Q: What does SCAN give for the (11-20) surface of In2GaAlN4 (R3m) (6.7 Å film) (remark: doubtful: it includes the strain energy of another functional's geometry)?
A: The γ$_{surf}$ is 1.52 J m-2.

Task: estimate the SevenNet-0 (machine-learned potential) result for a (11$\bar{2}$0) slab of ordered Zr$_{0.5}$Ti$_{0.5}$N (P$\bar{6}$m2) (6.1 Å film).
Answer: γ$_{surf}$ 2.05 J m-2

Task: estimate the DFT (LDA) result for a (11$\bar{2}$0) slab of GaBP$_{2}$ (R3m) (3.5 Å film) (remark: doubtful: it includes the strain energy of another functional's geometry).
Answer: γ$_{surf}$ 0.68 J m-2

Q: What does MACE-MPA-0 (machine-learned potential) give for a (100) slab of CoMnSi (Pnma) (11.2 Å film)?
A: The γ$_{surf}$ is 2.27 J m-2.

Task: estimate the CHGNet 0.3.0 (machine-learned potential) result for a (010) slab of PdSr$_{2}$O$_{3}$ (Immm) (4.0 Å film).
Answer: γ$_{surf}$ 0.59 J m-2

Q: What does DFT-PBE give for a (100) slab of Al$_{2}$Ba$_{3}$Si$_{2}$ (Immm) (4.3 Å film) (remark: doubtful: it includes the strain energy of another functional's geometry)?
A: The γ$_{surf}$ is 0.63 J m-2.

Q: What does DFT (r2SCAN) give for the (0001) surface of C40 NbSi2 (P6422) (6.6 Å film) (remark: doubtful: it includes the strain energy of another functional's geometry)?
A: The γ$_{surf}$ is 2.37 J m-2.

Task: estimate the PBE+D3(BJ) result for the (010) surface of AuLiTe4 (P2/c) (8.8 Å film) (remark: doubtful: it includes the strain energy of another functional's geometry).
Answer: γ$_{surf}$ 0.54 J m-2